When a Ga atom (bonded to 5 O; to 4 O without the defect; 2.42 Å from the defect) at interstitial H (charge -1; as a hydroxyl; nearest metals Ga at 2.2 Å, Zn at 2.4 Å, Ga at 2.4 Å, In at 2.9 Å and Ga at 3.0 Å) in amorphous InGaZnO4 is calculated with r²SCAN (remark: such values missed their lab check; a learned potential made the glass; metals trap two of the electrons, and in HSE06 such forms are almost never as stable as charge +1; includes a lasting rearrangement of the glass), the NQCC C_Q for Ga-71 is -8.4 MHz and the EFG tensor asymmetry is 0.23.
When an isolated pair of neutral Na and Cu atoms (lowest electronic state found, the interaction energy over the bare nuclei's repulsion) is calculated with scalar-relativistic r2SCAN (remark: not checked against measurements), the φ(r = 1 Å) is 0.0107, the φ(r = 1.1 Å) is 0.00713, the φ(r = 1.2 Å) is 0.00478, the φ(r = 1.3 Å) is 0.00321, the φ(r = 1.4 Å) is 0.00214 and the φ(r = 1.5 Å) is 0.00138.
We ran HSE on yttrium-doped wurtzite AlN, 25% of cation sites, column-ordered along the c direction (Al₃₆Y₁₂N₄₈ supercell, cell shape and volume relaxed to zero stress) and found that its piezoelectrically stiffened longitudinal sound velocity along the c axis is 8.92 km/s.
We ran optB88-vdW//r2SCAN+rVV10 on tetrakis(tert-butoxo)hafnium adsorbed on a full inhibitor layer of aniline (bound by aniline + OH* → C6H6N* + H2O; 4.2 per nm²), less one molecule per cell, on amorphous HfO2 with 6.7 OH per nm² (1.19 nm² cell) (remark: not checked against measurements; crowded by its periodic images; one patch of a glass that a learned potential made) and found that its molecular adsorption energy, E(surface + molecule) − E(surface) − E(molecule) is -1.51 eV.